Simulation summary

cubic Ti2RuIr (space group #225) by DFT-r2SCAN -> electronic DOS in a window of about ±0.4 eV centered on the Fermi energy 1.142 states/eV per atom
tetragonal Ti8VMo (space group #85), 2 + 2 superlattice by DFT-r2SCAN -> electronic DOS in a window of about ±0.4 eV centered on the Fermi energy 1.586 states/eV per atom
hexagonal Cs2Zn2AsP (space group #187), 1 + 1 superlattice by DFT-r2SCAN -> harmonic average of the effective mass of holes over crystal directions 0.174 m_0, G_VRH 24.82 GPa, modulus of elasticity (Hill average) 60.63 GPa, highest Γ-point phonon frequency of the simulation cell 280.8 cm-1, isotropic Poisson ratio (VRH) 0.221, longitudinal acoustic velocity (polycrystalline average) 3.834 km s⁻¹
scheelite-type zirconium silicate by DFT-r2SCAN -> median of the energy distribution of optical transitions 9.847 eV
trigonal Mg2Ag3In (space group #164) by DFT (LDA) -> electronic DOS in a window of about ±0.4 eV centered on the Fermi energy 0.231 states/eV per atom
Zr2InGa (space group Cmmm) by DFT-PBEsol -> reflectance (589 nm) 48.24 %, 589 nm refractive index 3.124, imaginary part of the refractive index at 589 nm 2.671, 193 nm refractive index 1.333, imaginary part of the refractive index at 193 nm 2.809
monoclinic AgIn3SbAsSe2 (space group #6), 2 + 2 superlattice by DFT-PBEsol -> cell volume per atom 29.3 Å3/atom
VSe2H, free-standing 2D crystal, two layers, parallel, Se over Se by HISS -> calculated band gap 2.13 eV